Simulation summary

| Formula | System | Theory | Remark | log10 of the equilibrium fractional coverage of the molecular (non-dissociated) precursor state at 250 °C, ignoring its reactions |
|---|---|---|---|---|
| bare Cu(111) | RuO4 adsorbed on a full inhibitor layer of CF3COOH (bound by CF3COOH → C2O2F3* + ½ H2; 6.1 per nm²), 1.48 nm² cell, gas at 10 Pa | transition-state theory on rev-vdW-DF2//r2SCAN+rVV10 | not checked against measurements; it binds more strongly between the inhibitors; rates may be too high at low temperature; with estimated vibrations | -10.3 |